DFT results

RbUTaO6 in Imma, orthorhombic by r2SCAN shifted to the HSE06 gap → n(0) 1.98, ion-clamped dielectric constant 3.91, n(589 nm) 2.04, static electronic birefringence 0.025, optical anisotropy Δn (589 nm) 0.028, Abbe's number 22
C9H9Br3N2O3 in P-1, triclinic by r2SCAN+rVV10 shifted to the HSE06 gap → n(0) 1.77, ion-clamped dielectric constant 3.12, n(589 nm) 1.81, static electronic birefringence 0.349, optical anisotropy Δn (589 nm) 0.400, Abbe's number 24
Na2TiSe3 in C2/m, monoclinic by r2SCAN shifted to the HSE06 gap → n(0) 2.87, ion-clamped dielectric constant 8.24, n(589 nm) 3.95, static electronic birefringence 0.357, optical anisotropy Δn (589 nm) 0.707, photon energy at which the direct absorption coefficient reaches 1 μm⁻¹ 1.87 eV
K2HgTeSe in P21/m, monoclinic by r2SCAN+rVV10 shifted to the HSE06 gap → n(0) 2.39, ion-clamped dielectric constant 5.71, n(589 nm) 2.71, static electronic birefringence 0.458, optical anisotropy Δn (589 nm) 0.648, photon energy at which the direct absorption coefficient reaches 1 μm⁻¹ 1.70 eV
FeIn2TeSe3 in P1, triclinic by r2SCAN+rVV10 shifted to the HSE06 gap → n(0) 2.63, ion-clamped dielectric constant 6.93, n(589 nm) 2.94, static electronic birefringence 0.065, optical anisotropy Δn (589 nm) 0.170, photon energy at which the direct absorption coefficient reaches 1 μm⁻¹ 2.00 eV